Within LAK, Ba1 H1 I1 O1 (P63mc) is found to have a volume of 27 Å3/atom. Within HISS, Cu3 Lu3 S5 Se1 (P31m) is found to have a calculated direct gap Eg,dir of 3.462 eV and a directional harmonic mean hole mass ⟨1/mh*⟩⁻¹ of 0.465 m_e. Within vdW-DF-cx, Li2 S6 Sr1 Y3 (C2/m) is found to have a heat of formation of -2.2 eV/atom. Hg3 Se2 Sn1 Te2 (P4/mmm) was studied in AM05 (remark: doubtful: it includes the strain energy of another functional's geometry), where its heat of formation equals -0.2 eV/atom. Within SCAN0, Sn2PtS3Se3 (P3m1) (-1.6% biaxial strain in the (0001) plane) is found to have a calculated E_gap of 2.0 eV. Within PBEsol, C3 Cr2 Ta4 (P3m1) (remark: doubtful: the average over energy may be far from the value at the Fermi level itself, and can even change the other way) is found to have a density of electronic states g(E) within roughly 0.2 eV on either side of the Fermi level of 0.386 states/eV per atom. Within r2SCANh, In1 K1 P2 S7 (C2) is found to have a calculated direct gap Eg,dir of 3.193 eV. Within SevenNet-0 (machine-learned potential), Co1 In3 Ni2 (P4/mmm) is found to have an incompressibility of 133 GPa. Within r2SCAN-L, Au6 In1 Sr2 (Fm-3m) (under 1 GPa) (remark: doubtful) is found to have a density of electronic states g(E) within roughly 0.2 eV on either side of the Fermi level of 0.237 states/eV per atom. Within LDA, ordered Mn8Sn0.5Ge0.5 (C2/m) (remark: doubtful: the average over energy may be far from the value at the Fermi level itself, and can even change the other way) is found to have a density of electronic states g(E) within roughly 0.4 eV on either side of the Fermi level of 1.248 states/eV per atom. Within rev-vdW-DF2, CSe2 (P42/mnm) (at 3 GPa) (remark: doubtful) is found to have a directional harmonic mean hole mass ⟨1/mh*⟩⁻¹ of 0.516 m_e. Within r2SCAN, 33R-SiC (R3m) (under 12 GPa) is found to have a unit cell dimension a of 3.029 Å, a c of 81.73 Å, a mass per unit volume of 3.384 g/cm3, an average distance from each atom to its closest neighbor of 1.855 Å, a minimum first-shell coordination distance d_min of C of 1.853 Å and a d_max from C to its first coordination shell of 1.863 Å. In the lab, SiC (2H wurtzite, P63mc) at ambient pressure shows a density of 3.2 g/cm³ (single crystal, X-ray density, X-ray diffraction). In the lab, SiC (33R, R3m) at ambient pressure shows a = 3.08, c = 83.1 Å.